compound; symmetry; functional; result
rhombohedral Fe2INaO6; R3; SevenNet-0 (machine-learned potential); "single-crystal elastic constant C44 26.49 GPa; Poisson's ratio (Voigt–Reuss–Hill average) 0.303; polycrystalline longitudinal sound velocity 4.924 km s⁻¹; polycrystalline transverse sound velocity 2.617 km s⁻¹; Debye temperature (elastic) 376.5 K"
hexagonal AsC2Hf4Se; P-6m2; PET-MAD-S 1.6 (machine-learned potential); "single-crystal elastic constant C44 141.5 GPa; Poisson's ratio (Voigt–Reuss–Hill average) 0.197; polycrystalline longitudinal sound velocity 5.219 km s⁻¹; polycrystalline transverse sound velocity 3.205 km s⁻¹; Debye temperature (elastic) 420.1 K"
cubic PdSnTe; F-43m; AM05; "single-crystal elastic constant C44 19.18 GPa; Poisson's ratio (Voigt–Reuss–Hill average) 0.371; polycrystalline longitudinal sound velocity 3.830 km s⁻¹; polycrystalline transverse sound velocity 1.734 km s⁻¹; Debye temperature (elastic) 201.1 K"
rhombohedral Sb3ScSe6; R3m; PET-OMat-S+D3(BJ) (machine-learned potential); "single-crystal elastic constant C44 17.98 GPa; Poisson's ratio (Voigt–Reuss–Hill average) 0.282"
tetragonal CuOScTe; P4/nmm; PET-OMAD-S (machine-learned potential); "single-crystal elastic constant C44 6.32 GPa; Poisson's ratio (Voigt–Reuss–Hill average) 0.399; polycrystalline longitudinal sound velocity 4.219 km s⁻¹; polycrystalline transverse sound velocity 1.729 km s⁻¹; Debye temperature (elastic) 228.7 K"
tetragonal La2PSe; P4/mmm; PET-OMat-S (machine-learned potential); "single-crystal elastic constant C44 23.41 GPa; Poisson's ratio (Voigt–Reuss–Hill average) 0.273; polycrystalline longitudinal sound velocity 4.596 km s⁻¹; polycrystalline transverse sound velocity 2.567 km s⁻¹; Debye temperature (elastic) 280.4 K"
tetragonal CaRh2Y; P4/mmm; PBEsol; "single-crystal elastic constant C44 37.34 GPa; polarization-averaged intraband plasma energy 5.665 eV; basal-plane Drude plasma energy ħω_p 5.744 eV; unscreened plasma frequency along c 5.503 eV; mean ρ0 × λ over crystal directions 12.48 10⁻¹⁶ Ω m²; bulk resistivity × MFP, basal plane 12.09 10⁻¹⁶ Ω m²"
rhombohedral Mg4Se2Te3Zn; R3m; PET-OMat-S (machine-learned potential); "single-crystal elastic constant C44 11.70 GPa; Poisson's ratio (Voigt–Reuss–Hill average) 0.337; polycrystalline longitudinal sound velocity 3.843 km s⁻¹; polycrystalline transverse sound velocity 1.907 km s⁻¹; Debye temperature (elastic) 203.6 K"
cubic BaMg; Pm-3m; r²SCAN; "single-crystal elastic constant C44 18.11 GPa; Poisson's ratio (Voigt–Reuss–Hill average) 0.213; polycrystalline longitudinal sound velocity 3.185 km s⁻¹; polycrystalline transverse sound velocity 1.924 km s⁻¹; Debye temperature (elastic) 182.5 K"
cubic AlMgPdPt; F-43m; PBEsol; "single-crystal elastic constant C44 81.51 GPa; polarization-averaged intraband plasma energy 7.656 eV; mean ρ0 × λ over crystal directions 8.169 10⁻¹⁶ Ω m²; Poisson's ratio (Voigt–Reuss–Hill average) 0.395"
cubic LaRhTe; F-43m; r²SCAN; "single-crystal elastic constant C44 23.07 GPa; Poisson's ratio (Voigt–Reuss–Hill average) 0.339; polycrystalline longitudinal sound velocity 4.137 km s⁻¹; polycrystalline transverse sound velocity 2.043 km s⁻¹; Debye temperature (elastic) 232.0 K"
tetragonal CuGaMg2Se4; I-42m; PET-OMAD-S (machine-learned potential); "single-crystal elastic constant C44 24.88 GPa; Poisson's ratio (Voigt–Reuss–Hill average) 0.340; polycrystalline longitudinal sound velocity 4.307 km s⁻¹; polycrystalline transverse sound velocity 2.121 km s⁻¹; Debye temperature (elastic) 246.7 K"
trigonal N3ScZr2; P-3m1; PET-MAD-S 1.6 (machine-learned potential); "single-crystal elastic constant C44 169.7 GPa; Poisson's ratio (Voigt–Reuss–Hill average) 0.214; polycrystalline longitudinal sound velocity 8.052 km s⁻¹; polycrystalline transverse sound velocity 4.858 km s⁻¹; Debye temperature (elastic) 701.5 K"
tetragonal GeMgZr2; P4/mmm; PET-MAD-S 1.6 (machine-learned potential); "single-crystal elastic constant C44 68.23 GPa; Poisson's ratio (Voigt–Reuss–Hill average) 0.304; polycrystalline longitudinal sound velocity 4.872 km s⁻¹; polycrystalline transverse sound velocity 2.586 km s⁻¹; Debye temperature (elastic) 319.0 K"
rhombohedral Mg3S3TeZn; R3m; PET-MAD-S 1.6 (machine-learned potential); "single-crystal elastic constant C44 19.28 GPa; Poisson's ratio (Voigt–Reuss–Hill average) 0.320; polycrystalline longitudinal sound velocity 5.223 km s⁻¹; polycrystalline transverse sound velocity 2.689 km s⁻¹; Debye temperature (elastic) 309.7 K"
tetragonal AgAlO4Zn2; I-42m; PBEsol; "single-crystal elastic constant C44 31.20 GPa; maximum zone-centre vibrational frequency of the computational cell 714.9 cm^-1; Poisson's ratio (Voigt–Reuss–Hill average) 0.404; polycrystalline longitudinal sound velocity 5.575 km s⁻¹; polycrystalline transverse sound velocity 2.240 km s⁻¹; Debye temperature (elastic) 329.3 K"
cubic Al2CoCu; Fm-3m; PBEsol; "single-crystal elastic constant C44 120.3 GPa; polarization-averaged intraband plasma energy 6.248 eV; mean ρ0 × λ over crystal directions 7.803 10⁻¹⁶ Ω m²; Poisson's ratio (Voigt–Reuss–Hill average) 0.310; polycrystalline longitudinal sound velocity 6.471 km s⁻¹; polycrystalline transverse sound velocity 3.393 km s⁻¹"
Mg2NiAg; Fm-3m; LDA; "single-crystal elastic constant C44 64.29 GPa; Poisson's ratio (Voigt–Reuss–Hill average) 0.342; polycrystalline longitudinal sound velocity 4.822 km s⁻¹; polycrystalline transverse sound velocity 2.365 km s⁻¹; Debye temperature (elastic) 320.6 K"
tetragonal CoIrSi2Sr; I-4m2; PET-OMat-S (machine-learned potential); "single-crystal elastic constant C44 80.46 GPa; Poisson's ratio (Voigt–Reuss–Hill average) 0.190; polycrystalline longitudinal sound velocity 4.856 km s⁻¹; polycrystalline transverse sound velocity 3.003 km s⁻¹; Debye temperature (elastic) 380.5 K"
tetragonal MoSc2Zn; P4/mmm; MACE-MPA-0 (machine-learned potential); "single-crystal elastic constant C44 34.97 GPa; Poisson's ratio (Voigt–Reuss–Hill average) 0.393"
trigonal CuMgP2Y; P3m1; PBEsol; "single-crystal elastic constant C44 48.28 GPa; Poisson's ratio (Voigt–Reuss–Hill average) 0.247; polycrystalline longitudinal sound velocity 5.827 km s⁻¹; polycrystalline transverse sound velocity 3.378 km s⁻¹; Debye temperature (elastic) 422.9 K"
NaInS2; R3m; PET-OMat-S (machine-learned potential); "single-crystal elastic constant C44 9.30 GPa; Poisson's ratio (Voigt–Reuss–Hill average) 0.316; polycrystalline longitudinal sound velocity 4.335 km s⁻¹; polycrystalline transverse sound velocity 2.247 km s⁻¹; Debye temperature (elastic) 267.5 K"
MgHgZn2Se4; R3m; PET-OMat-S (machine-learned potential); "single-crystal elastic constant C44 17.03 GPa; Poisson's ratio (Voigt–Reuss–Hill average) 0.321; polycrystalline longitudinal sound velocity 3.732 km s⁻¹; polycrystalline transverse sound velocity 1.918 km s⁻¹; Debye temperature (elastic) 215.4 K"
trigonal Cd5S4Te; P3m1; PBEsol; "single-crystal elastic constant C44 13.06 GPa; Poisson's ratio (Voigt–Reuss–Hill average) 0.372; polycrystalline longitudinal sound velocity 3.845 km s⁻¹; polycrystalline transverse sound velocity 1.736 km s⁻¹; Debye temperature (elastic) 195.6 K"